Computed values

Within r²SCAN, a Ga atom (bonded to 4 O at 1.80 to 1.88 Å) in amorphous InGaZnO4 (cooled at 3 K/ps) (defect-free, quenched sample 2) (remark: such values missed their lab check; a learned potential made the glass) is found to have a quadrupole coupling C_Q of ⁷¹Ga of -14.6 MHz and a field-gradient asymmetry η of 0.49.